Simulation summary

compound & space group & case & method & computed bandgap energy [eV] \\
\hline
Hf2S & P63/mmc & +1.5% biaxial strain in the (11-20) plane, other dimensions held & PW91 & 0.00 \\
ReWMo2O12 & I4mm & - & SCAN & 0.00 \\